crystal & system & functional & remark & result \\
\hline
unsupported ($\bar{1}$11) nanosheet comprising 2 cationic layers of m-HfO$_{2}$ (P21/c) & with 4 × (O replaced by 2 F) on each face per 44 Å² cell & PBEsol on r²SCAN+rVV10 geometries & not checked against measurements; it may have no barrier to the lower form; only metastable & surface energy (mean of both faces, relative to the crystal and free HF and H2O at 0 K) -0.80 J/m2; E$_{form}$ referenced to monoclinic P21/c bulk and free molecular HF and H$_{2}$O at 0 K -544.0 meV per cation; surface reaction energy for HF on the bare film, per O swapped for 2 F with H$_{2}$O eliminated (negative if downhill) -1.324 eV; abs(E$_{vac}$(top face) − E$_{vac}$(bottom face)) 0.00 eV \\
free-standing ZrO$_{2}$ slab (parent phase: antipolar orthorhombic Pbca, orientation: (100), cation layers: 5) & indexed on a 10.1 × 5.3 × 5.1 Å cell, bare & r²SCAN on r²SCAN+rVV10 geometries & not checked against measurements; it may have no barrier to the lower form; only metastable & surface energy (mean of both faces) 1.93 J/m2; energy difference E − E$_{m}$ (m: bulk monoclinic P21/c phase) 686.0 meV per cation; abs(E$_{vac}$(top face) − E$_{vac}$(bottom face)) 0.06 eV \\
vacuum-separated Hf$_{0.5}$Zr$_{0.5}$O$_{2}$ (001) slab containing 6 cation planes and constructed from the tetragonal structure (space group P42/nmc) & indexed on a 3.6 × 3.6 × 5.2 Å cell, Hf and Zr in alternate planes, with 2 HCl taken up on each face per 26 Å² cell & PBEsol on r²SCAN+rVV10 geometries & not checked against measurements & surface energy (mean of both faces, relative to the crystal and free HCl at 0 K) -0.19 J/m2; energy with respect to the bulk monoclinic (P21/c) phase and isolated HCl at 0 K 55.1 meV per cation; total energy of the corresponding bulk phase relative to the bulk m-phase (P21/c) 106.7 meV per cation; ΔE per adsorbed HCl with respect to the clean film (negative when adsorption is favored) -1.271 eV \\